DFT-r2SCAN run on barium indium germanide (BaIn₂Ge₂) [I4/mmm] finished: number of 4s electrons per germanium atom in filled states = 1.5, mean energy of the filled germanium 4s states measured from the Fermi level = -8.07 eV, number of 4p electrons per germanium atom in filled states = 2.9, mean energy of the filled germanium 4p states measured from the Fermi level = -2.66 eV
DFT-r2SCAN run on titanium gallium germanide (Ti₂GaGe) [P2₁/m] finished: number of 3d electrons per titanium atom in filled states = 3.0, mean energy of the filled titanium 3d states measured from the Fermi level = -1.59 eV, number of 4s electrons per gallium atom in filled states = 1.2, mean energy of the filled gallium 4s states measured from the Fermi level = -6.80 eV, number of 4p electrons per gallium atom in filled states = 2.5, mean energy of the filled gallium 4p states measured from the Fermi level = -3.06 eV
r2SCAN+rVV10 run on CaAu2Sb2 [P21/m] finished: number of 5d electrons per gold atom in filled states = 9.7, mean energy of the filled gold 5d states measured from the Fermi level = -5.18 eV, number of 5s electrons per antimony atom in filled states = 1.8, mean energy of the filled antimony 5s states measured from the Fermi level = -9.83 eV, number of 5p electrons per antimony atom in filled states = 3.8, mean energy of the filled antimony 5p states measured from the Fermi level = -3.50 eV
DFT-r2SCAN run on zirconium nickel silicide (Zr₄NiSi) [P4/mcc] finished: number of 4d electrons per zirconium atom in filled states = 3.1, mean energy of the filled zirconium 4d states measured from the Fermi level = -1.56 eV, number of 3d electrons per nickel atom in filled states = 8.8, mean energy of the filled nickel 3d states measured from the Fermi level = -2.35 eV, number of 3p electrons per silicon atom in filled states = 3.0, mean energy of the filled silicon 3p states measured from the Fermi level = -2.96 eV
DFT-r2SCAN run on SnGe₃O₈ [Immm] finished: number of 5s electrons per tin atom in filled states = 0.6, occupied Sn 5s band centre relative to the VBM = -7.19 eV, number of 5p electrons per tin atom in filled states = 0.9, occupied Sn 5p band centre relative to the VBM = -4.55 eV, number of 4s electrons per germanium atom in filled states = 0.6, occupied Ge 4s band centre relative to the VBM = -8.31 eV
DFT-r2SCAN run on Pd₃Sr₂Sb₂As [Immm] finished: number of 4s electrons per arsenic atom in filled states = 1.7, mean energy of the filled arsenic 4s states measured from the Fermi level = -11.15 eV, number of 4p electrons per arsenic atom in filled states = 4.2, mean energy of the filled arsenic 4p states measured from the Fermi level = -2.95 eV
DFT-r2SCAN run on CaAgSn2 [Cmcm] finished: number of 4d electrons per silver atom in filled states = 9.8, mean energy of the filled silver 4d states measured from the Fermi level = -5.40 eV, number of 5s electrons per tin atom in filled states = 1.6, mean energy of the filled tin 5s states measured from the Fermi level = -7.40 eV, number of 5p electrons per tin atom in filled states = 3.1, mean energy of the filled tin 5p states measured from the Fermi level = -2.88 eV
DFT-r2SCAN run on Sr₄Pd₂Ag₃ intermetallic [C2/m] finished: number of 4d electrons per palladium atom in filled states = 9.7, mean energy of the filled palladium 4d states measured from the Fermi level = -2.64 eV, number of 4d electrons per silver atom in filled states = 9.9, mean energy of the filled silver 4d states measured from the Fermi level = -4.84 eV
r2SCAN+rVV10 run on NbOIBrCl [C2] finished: number of 4d electrons per niobium atom in filled states = 3.0, occupied Nb 4d band centre relative to the VBM = -3.68 eV, number of 2p electrons per oxygen atom in filled states = 4.7, occupied O 2p band centre relative to the VBM = -3.79 eV, number of 5p electrons per iodine atom in filled states = 5.1, occupied I 5p band centre relative to the VBM = -1.37 eV
r2SCAN+rVV10 run on indium gallium arsenide (InGa₂As₃) [Cc] finished: number of 4s electrons per arsenic atom in filled states = 1.5, occupied As 4s band centre relative to the VBM = -10.90 eV, number of 4p electrons per arsenic atom in filled states = 3.7, occupied As 4p band centre relative to the VBM = -2.91 eV
DFT-r2SCAN run on silver bismuth molybdenum oxide (AgBiMo₂O₈) [I-4m2] finished: number of 4d electrons per molybdenum atom in filled states = 3.5, occupied Mo 4d band centre relative to the VBM = -5.07 eV, number of 2p electrons per oxygen atom in filled states = 4.8, occupied O 2p band centre relative to the VBM = -3.43 eV
r2SCAN+rVV10 run on potassium sodium bismuth bromide (K₂NaBiBr₆) [P2₁/c] finished: number of 3p electrons per potassium atom in filled states = 6.0, occupied K 3p band centre relative to the VBM = -11.84 eV, number of 6s electrons per bismuth atom in filled states = 2.0, occupied Bi 6s band centre relative to the VBM = -9.07 eV, number of 6p electrons per bismuth atom in filled states = 2.0, number of 4p electrons per bromine atom in filled states = 5.6
r2SCAN+rVV10 run on C₇H₃NO₄Pb [P2₁/c] finished: number of 2p electrons per oxygen atom in filled states = 4.7, occupied O 2p band centre relative to the VBM = -3.08 eV, number of 2p electrons per nitrogen atom in filled states = 3.5, occupied N 2p band centre relative to the VBM = -4.44 eV, number of 1s electrons per hydrogen atom in filled states = 0.7, occupied H 1s band centre relative to the VBM = -5.97 eV
r2SCAN+rVV10 run on rubidium thallium silver bromide (RbTl₂AgBr₄) [Cmcm] finished: number of 4p electrons per rubidium atom in filled states = 6.0, occupied Rb 4p band centre relative to the VBM = -10.27 eV, number of 6s electrons per thallium atom in filled states = 2.0, occupied Tl 6s band centre relative to the VBM = -3.79 eV, number of 6p electrons per thallium atom in filled states = 0.9, number of 4d electrons per silver atom in filled states = 9.9
r2SCAN+U+rVV10 run on CuMnI4 [I-4] finished: number of 3d electrons per copper atom in filled states = 9.7, mean energy of the filled copper 3d states measured from the Fermi level = -1.95 eV, number of 3d electrons per manganese atom in filled states = 5.2, mean energy of the filled manganese 3d states measured from the Fermi level = -4.06 eV, number of 5p electrons per iodine atom in filled states = 5.4, mean energy of the filled iodine 5p states measured from the Fermi level = -2.12 eV
r2SCAN+U run on Ni₂Mn₃FeP₆O₂₄ [P1] finished: number of 3d electrons per nickel atom in filled states = 8.2, occupied Ni 3d band centre relative to the VBM = -3.63 eV, number of 3d electrons per manganese atom in filled states = 4.8, occupied Mn 3d band centre relative to the VBM = -4.76 eV, number of 3d electrons per iron atom in filled states = 5.6, occupied Fe 3d band centre relative to the VBM = -6.44 eV